Simulation summary

At the DFT (r2SCAN) level, strontium copper cobalt nitride (Sr2Cu3Co2N3) [No. 129] (remark: the magnetic order is undecided) shows a largest atomic magnetic moment of 1.75 Bohr magnetons, a magnetic polarization J of 0.00 T and an unsigned degree of spin polarisation at EF of 0.00 %. At the DFT (r2SCAN) level, Be7C2N2 [No. 115] shows a magnetic moment per atom of 0.00 μB/atom. According to DFT (r2SCAN), aluminum germanide (AlGe4) [No. 51] has a ρ of 4.90 g/cm3, an E_compound − E_competing phases of 18 meV atom⁻¹, a cohesive energy of 3.80 eV per atom and a density of states at the Fermi level of 0.10 per eV per atom. According to DFT (r2SCAN), Sb(TeO3)Cl [No. 155] has a ΔEf of -1.13 eV per atom.